Computed values

With r2SCAN+D3(BJ)-ATM, we obtain for Ti substituting for V (site 4 of 4) in Ba8V7O22 [R-3m] (1 in 7) a spin polarization P close to the Fermi level of 96.83 %, a total spin moment per cell of 6 Bohr magnetons and a maximum atom-resolved spin moment of 1.781 Bohr magnetons.

With r2SCAN, we obtain for Mg4MnNi7 [P2/m, no. 10] (widely separated impurity pair) (remark: doubtful) a spin polarization P close to the Fermi level of -7.92 % and a total spin moment per cell of 9.316 Bohr magnetons.

With PBEsol, we obtain for a substitutional manganese impurity at the indium site in L12 InNi3 (1/8 substitution) (remark: doubtful: the average over energy may be far from the value at the Fermi level itself, and can even change the other way) a spin polarization P close to the Fermi level of -15.86 %.

Calculations on a film, in (0001) orientation, of CuPd3 (≈9 Å thick, Cu → Mn substitution at the outermost Cu sites) with r2SCAN yield a spin polarization P close to the Fermi level of -25.28 % and a maximum atom-resolved spin moment of 4.252 Bohr magnetons.

Calculations on the (110) surface plane of Au5Co [P4/mmm, no. 123] (film 8.1 angstroms in thickness) with r2SCAN (remark: doubtful) yield a spin polarization P close to the Fermi level of -30.17 %.

Calculations on Co substituting for Ti in L12 TiPt3 [Pm-3m] (1 in 8) with r2SCAN yield a spin polarization P close to the Fermi level of -14.73 %, a total spin moment per cell of 2.745 Bohr magnetons and a maximum atom-resolved spin moment of 2.229 Bohr magnetons.

Calculations on a substitutional chlorine impurity at the oxygen site in CaCo3O12V4 [Im-3, no. 204] (1/24 substitution) with LDA (remark: doubtful: the cells may differ in a second way, such as a distortion that only some of them made, so their differences needn't come from the stated change) yield a spin polarization P close to the Fermi level of -35.46 %, a total spin moment per cell of 16.14 Bohr magnetons and a maximum atom-resolved spin moment of 2.257 Bohr magnetons.

With LDA, we obtain for TiCr3Te8 [R-3m] (remark: doubtful: differences from other cells or methods may come from unequal k-meshes, smearings or other settings) a spin polarization P close to the Fermi level of 41.67 %.